First-principles data

At the r2SCAN+rVV10 shifted to the HSE06 gap level, monoclinic Rb₃Sm₂YTe₆ in C2/m, #12 (remark: 4f levels left out) shows a calculated excess of the optical onset over the energy gap of 0.86 eV, a direct optical absorption onset E_onset at 10 μm⁻¹ of 2.88 eV, an α_direct at λ = 589 nm of 0.00 per μm and a limiting efficiency of a 0.5-micrometre-thick solar cell based on the direct absorption spectrum of 4.8 %.

According to HSE06, monoclinic CsAg₂Sc₃Se₆ in C2/m, #12 has a calculated min. direct gap of 1.97 eV, a calculated energy gap including spin-orbit interaction of 1.70 eV and a calculated lowest direct energy gap with spin–orbit effects of 1.93 eV.

According to HSE06, monoclinic Ce₃Th₂O₉ in Cm, #8 has a calculated band-gap energy of 0.2 eV.

According to r2SCAN, Co2RhPt9 in P4/mmm has a minimum Co–Pt interatomic distance of 2.72 Å, a closest Pt–Pt contact distance of 2.72 Å and a minimum Rh–Pt interatomic distance of 2.75 Å.

At the r2SCAN level, orthorhombic LaMnAl₄ in Pmma, #51 shows a shear modulus of elasticity of 57.9 GPa, an elastic modulus of 137 GPa, a Poisson's ratio of 0.18, a ρ of 4.42 g cm⁻³, a bulk modulus B of 72.0 GPa and a universal anisotropy index A^U of 0.25.

At the r2SCAN level, rhombohedral La₄AgGa₂ in R3̄m, #166 shows an E_f of -0.4 eV per atom.

According to r2SCAN, monoclinic CaS₃O₁₀ in P2₁/c, #14 has an average electron effective mass of 1.00 m0.

According to r2SCAN+rVV10, triclinic Hg(HF)₂(AsF₆)₂ in P1̄, #2 has a magnitude of the H quadrupole coupling constant of 0.225 MHz and a H NQR frequency ν_NQR (highest line) of 0.170 MHz.

According to r2SCAN+U, hexagonal Ba₃Fe₂PtO₉ in P6₃mc, #186 has a ΔE_hull of 0.0 meV per atom, a ρ of 7.23 g cm⁻³ and a formation energy with SOC of -2.087 eV per atom.

At the r2SCAN+rVV10 level, tetragonal Sr₂SnAs₂ in P4/mbm, #127 shows a ħω_p of 3.34 eV, a √⟨v_F²⟩ of 5.25 ×10⁵ m/s, an interconnect figure of merit ρλ of 25.3 ×10⁻¹⁶ Ω m², a minimum plasma frequency of 3.26 eV, a maximum plasma energy ħω_p of 3.37 eV and an electrical resistivity times electron mean free path (ρ·λ) for transport along the best axis of 24.7 ×10⁻¹⁶ Ω m².

At the r2SCAN level, Au14SbAs in Amm2 shows a resistivity × MFP, worst axis of 18.4 ×10⁻¹⁶ Ω m².

At the r2SCAN+rVV10 level, CuIn2Se3I in Cm shows a hole effective mass along the b axis of 0.34 m0, a m* of holes at 4° from the c-axis of 1.6 m0 and a hole effective mass at 4° from the normal to the bc plane of 27 m0.

According to r2SCAN, K2Ac2Zr3O10 in I4/mmm has an in-plane (ab) hole effective mass of 10 m0 and a hole effective mass along c of 3.0 m0.

According to r2SCAN, tetragonal ordered Ni₃Sb₀.₈As₀.₂ in P4/mmm, #123 has an E_f of -0.1 eV per atom.

At the r2SCAN+rVV10 shifted to the HSE06 gap level, orthorhombic Cs₂LiCl₃ in Cmcm, #63 shows a n_a(589 nm) of 1.66, an index of refraction along b at a wavelength of 589 nm of 1.67 and an index of refraction for c-polarized light (589 nm) of 1.66.

At the r2SCAN+rVV10 level, tetragonal ZnAu₂GeTe₄ in I4̄2m, #121 shows a cell volume per atom of 30 Å³ per atom.